formula  symmetry  system  functional  result
SrCu$_2$O$_2$ (strontium copper oxide)  I4$_1$/amd  +1.5% (110) biaxial strain, out-of-plane dimension fixed  HSE06  mean distance to the closest neighbouring atom 1.986 Å; d$_{min}$(Sr–first shell) 2.508 Å; distance from Sr to its farthest first-shell neighbor 2.770 Å
CuTlTe$_2$ (copper thallium telluride)  I$\bar{4}$2d  +1.12% shear, axes [100] and [001]  r2SCAN  mean distance to the closest neighbouring atom 2.658 Å; d$_{min}$(Te–first shell) 2.573 Å; distance from Te to its farthest first-shell neighbor 2.578 Å
RbReF$_6$ (rubidium rhenium fluoride)  R$\bar{3}$  same cell size and shape as CsReF$_6$  PBEsol  mean distance to the closest neighbouring atom 2.045 Å; ⟨d$_{NN}$⟩ (Rb site, 12-fold coordination) 3.188 Å
ScAl2BN4  P2/m  on the lattice of GaAl2BN4  HSE06  mean distance to the closest neighbouring atom 1.853 Å; ⟨d$_{NN}$⟩ (Sc site, 6-fold coordination) 2.100 Å
rubidium chloride (RbCl)  Fm$\bar{3}$m  same cell size and shape as KCl  PBEsol  mean distance to the closest neighbouring atom 3.124 Å; ⟨d$_{NN}$⟩ (Rb site, 6-fold coordination) 3.124 Å
Ti3MnPt12  Im-3m  on the lattice of MnCr3Pt12  r2SCAN  mean distance to the closest neighbouring atom 2.741 Å; ⟨d$_{NN}$⟩ (Ti site, 12-fold coordination) 2.751 Å
Co3Cu7  Cm  on the lattice of Rh3Cu7  PBEsol  mean distance to the closest neighbouring atom 2.513 Å; ⟨d$_{NN}$⟩ (Co site, 12-fold coordination) 2.552 Å
ThSi2-type yttrium disilicide  -  +3.6% (001) biaxial strain, out-of-plane dimension fixed  r2SCAN  mean distance to the closest neighbouring atom 2.648 Å; d$_{min}$(Si–first shell) 2.394 Å; distance from Si to its farthest first-shell neighbor 2.418 Å
intermetallic RaFe$_2$Bi$_2$  I4/mmm  same cell size and shape as RaMn$_2$Bi$_2$  PBEsol  mean distance to the closest neighbouring atom 2.931 Å; ⟨d$_{NN}$⟩ (Fe site, 4-fold coordination) 2.720 Å
Zr3GaN  Cmcm  +2% uniaxial strain along [001], other dimensions held  r2SCAN  mean distance to the closest neighbouring atom 2.395 Å; d$_{min}$(Ga–first shell) 2.831 Å; distance from Ga to its farthest first-shell neighbor 3.005 Å
ilmenite-type manganese metagermanate  -  -1.5% (0001) biaxial strain, out-of-plane dimension fixed  r2SCAN  mean distance to the closest neighbouring atom 1.901 Å; d$_{min}$(Mn–first shell) 2.063 Å; distance from Mn to its farthest first-shell neighbor 2.294 Å
zinc monoselenide (ZnSe)  P4$_2$/mnm  +1.5% (100) biaxial strain, out-of-plane dimension fixed  HSE06  mean distance to the closest neighbouring atom 2.475 Å; d$_{min}$(Zn–first shell) 2.475 Å; distance from Zn to its farthest first-shell neighbor 2.529 Å
intermetallic Zn$_2$Ni$_{12}$CuAg  Cmmm  -2.25% (001) biaxial strain, out-of-plane dimension fixed  PBEsol  mean distance to the closest neighbouring atom 2.399 Å; d$_{min}$(Ni–first shell) 2.370 Å; distance from Ni to its farthest first-shell neighbor 2.570 Å
intermetallic MgTiNi$_4$  F$\bar{4}$3m  same cell size and shape as MgZrNi$_4$  r2SCAN  mean distance to the closest neighbouring atom 2.541 Å; ⟨d$_{NN}$⟩ (Ti site, 16-fold coordination) 2.852 Å
Yb$_2$NiPdSb$_2$ (ytterbium nickel palladium antimonide)  P$\bar{4}$m2  same cell size and shape as Yb$_2$PdPtSb$_2$  PBEsol  mean distance to the closest neighbouring atom 2.794 Å; ⟨d$_{NN}$⟩ (Ni site, 8-fold coordination) 2.789 Å
merenskyite (palladium ditelluride)  -  +3% (10$\bar{1}$0) biaxial strain, out-of-plane dimension fixed  r2SCAN  mean distance to the closest neighbouring atom 2.728 Å; d$_{min}$(Pd–first shell) 2.728 Å; distance from Pd to its farthest first-shell neighbor 2.743 Å